Computed values

Within r2SCAN+SOC, Ga<sub>4</sub>Ru<sub>5</sub>Cr (space group P4/mmm, #123) is found to have an anisotropy constant K of 0.74 MJ/m³ and a magnetic anisotropy ΔE of 0.61 meV per magnetic atom.

Bi<sub>2</sub>Au<sub>3</sub>Rb<sub>3</sub> (space group R-3m, #166) was studied in r2SCAN+rVV10, where its electric field gradient V<sub>zz</sub> at Au equals -37.2 ×10²¹ V/m², its asymmetry parameter of the electric field gradient at Au equals 0.26, its magnitude of the Au quadrupole coupling constant equals 493 MHz and its maximum gold nuclear quadrupole resonance (NQR) frequency equals 249 MHz.

Sr<sub>4</sub>LiSi<sub>4</sub>N<sub>8</sub>F (space group P4nc, #104) was studied in r²SCAN, where its hole-polaron mass m<sub>pol</sub> equals 2.9 m_0.

Within r2SCAN with HSE06 band edges, a nitrogen-on-oxygen substitution in Hf<sub>2</sub>Y<sub>2</sub>O<sub>5</sub>Se<sub>2</sub> (space group I4/mmm, #139) (Wyckoff position 8g (0, 0.5, 0.1), chemical potential limit giving the lowest defect formation energy) (remark: further charges may be stable) is found to have a defect formation energy of the 0 charge state for E<sub>F</sub> at the valence band edge of 1.50 eV and a defect formation energy of the -1 charge state for E<sub>F</sub> at the valence band edge of 1.77 eV.